Mo3B (Cmcm)
functional: r2SCAN
volume per atom: 13.2 Å³ per atom